DFT results

a single Ir adatom at a close-packed step of Ir(100) / r2SCAN+rVV10 (remark: this method missed its lab check on barriers) / E_a for hopping on the upper terrace 1.160 eV / diffusion barrier for hopping along the lower step edge 1.104 eV / step-descent barrier by hopping, from the upper step edge 1.486 eV / ES barrier for descent by hopping, E_saddle(step) − E_saddle(terrace) 0.330 eV / downhill exchange barrier at the step, from the upper edge 1.176 eV / step-edge (Ehrlich–Schwoebel) barrier for interlayer exchange, descent saddle minus terrace saddle 0.020 eV
lone Cu adatom at an A-type step edge on the Cu(111) surface / GGA-PBEsol (remark: the same calculation in r2SCAN+rVV10 missed its lab check on barriers) / E_a for hopping on the upper terrace 0.064 eV / diffusion barrier for hopping along the lower step edge 0.355 eV / step-descent barrier by hopping, from the upper step edge 0.627 eV / ES barrier for descent by hopping, E_saddle(step) − E_saddle(terrace) 0.552 eV / downhill exchange barrier at the step, from the upper edge 0.438 eV / step-edge (Ehrlich–Schwoebel) barrier for interlayer exchange, descent saddle minus terrace saddle 0.363 eV